DFT results

Al2 Hf1 Ti1 (#123), point defect Hᵢ×, supercell of 32 atoms by r2SCAN => D(E) averaged from about 0.4 eV below to about 0.4 eV above EF 0.683 states/eV per atom
Au6 Ge1 Sr1 (#166), (112̄0) slab, film thickness 6.9 Å by r2SCAN => surface energy 0.75 J/m²
Ba1 Rh2 Zn1 (#160), (112̄0) slab, film thickness 6.6 Å by rev-vdW-DF2 (remark: doubtful: it includes the strain energy of another functional's geometry) => surface energy 1.31 J/m²
Sc2 Se1 Te1 (#194) by HSE06 (remark: doubtful: it includes the strain energy of another functional's geometry) => E_form -1.58 eV per atom